Calculated properties

According to hybrid DFT (HSE06), a Si dangling bond (backed by two C and one N) near the interface of nitrided SiO2 on 4H-SiC(11-20) (0.7 Å into the 4H-SiC from interface 1) (remark: one site in one model; this method missed its lab check) has an a_iso (29Si, atom with the most spin, q = 0) of -701.7 MHz. At the PBEsol on r²SCAN geometries level, Al substituted at the Ta position in non-crystalline Ta₃₆Si₁₄N₅₀ (mean over sites) (remark: not checked against measurements; a learned potential made the glass; only 1 site gave a value) shows an E_f of the substitutional defect relative to bulk Al and bulk Ta of 0.06 eV. At the HSE06 on r²SCAN+rVV10 geometries level, a rutile (100) TiO₂/SiO₂ SL (1 and 1 cation planes in turn, stress-free, space group Cmmm) (remark: not checked against measurements) shows a calculated band gap E_g of 2.70 eV. At the PBE0-D3(BJ)//ωB97X-D3(BJ) level, the gas-phase dissociation GeMe(OH)2 → Ge(OH)2 + CH3 (remark: not checked against measurements) shows an energy required to break the bond at T = 0 K of 1.06 eV. According to r²SCAN+rVV10, the reaction HfI4 → HfI3* + I* on amorphous Ta2O5 with 4.7 OH per nm² (1.27 nm² cell) (remark: one patch of a glass that a learned potential made; the saddle covers only part of the step; the slab has a lower form) has a Bader charge on the reacting Ta atom in the transition state of 3.01 e, a Bader charge on the reacting O atom in the transition state of -1.22 e, a Bader charge on the reacting Hf atom in the transition state of 2.35 e and a Bader charge on the reacting I atom in the transition state of -0.61 e. According to LAK on r²SCAN geometries, an In atom (bonded to 5 O; to 6 O without the defect; 3.55 Å from the defect) at an O vacancy holding two H (charge 0; as two H on metals; the missing O was bonded to 2 Ga and 1 Zn; nearest metals Ga at 1.7 Å, Ga at 1.9 Å, Zn at 3.4 Å, In at 3.9 Å and Ga at 4.1 Å) in amorphous InGaZnO4 of low density (5.24 g/cm³) (remark: such values missed their lab check, which had only other elements; a learned potential made the glass; the sign means little, as η is near 1) has a QCC C_Q for In-115 of -204 MHz. According to HSE06 on r²SCAN+rVV10 geometries, layered hexagonal (held flat) GaN with Mg on 25% of the cation sites and Si on 25% of the cation sites (stress-free, one quasi-random Ga24Mg12Si12N48 cell) (remark: not checked against measurements) has an energy relative to the wurtzite phase of 410.0 meV per formula unit. According to r²SCAN+rVV10, an adsorbed Co monomer on Cu(111) stretched biaxially by 1.5% has a shortest adatom–Cu bond length at the saddle point of the hop with the lowest activation energy of 2.31 Å, a saddle-point height over the outermost atom of the clean surface, lowest-energy hopping path of 1.78 Å, a QTAIM (Bader) charge at the saddle point of the lowest-barrier hop of 0.19 e and an adatom spin moment magnitude (Hirshfeld) at the lowest-barrier hopping saddle point of 2.14 μ_B.